First-principles data

With ωB97M-V//ωB97X-D3(BJ), we obtain for the gas-phase dissociative electron attachment e⁻ + Te(NH2)(NEt2) → Te(NEt2)⁻ + NH2 (remark: not checked against measurements) a minimum energy thermochemically required for the reaction at 0 K of 0.53 eV.
Calculations on the gas-phase dissociative ionization e⁻ + SbCl3(OMe2) → SbCl2(OMe2)⁺ + Cl + 2 e⁻ with r2SCAN-D4//ωB97X-D3(BJ) (remark: not checked against measurements) yield a minimum energy thermochemically required for the reaction at 0 K of 10.15 eV.